Calculated properties

| Formula | Functional | Remark | Result |
|---|---|---|---|
| Zr contact on ZnSe (110) | r2SCAN with HSE06 band edges | this method failed a lab check: a barrier's change between two contacts on one III–V crystal; this method failed a lab check: a barrier's change between two nitrides or other such compounds on Si or Ge | electron barrier 0.42 eV; hole barrier 1.87 eV |
| Cd contact on InGaAs2 (001) | r2SCAN meta-GGA | - | interface energy 0.56 J/m² |
| MgS (100) on a P2O5 (100) substrate | r2SCAN+rVV10 with HSE06 band edges | - | valence offset (film less substrate) 5.52 eV; conduction offset (film less substrate) 1.75 eV |
| crystalline RuTi/a-ZrO2 stack, with 4.5 interfacial O atoms per nm² | r2SCAN with HSE06 band edges | a learned potential made the glass; doubtful | hole barrier 3.933 eV |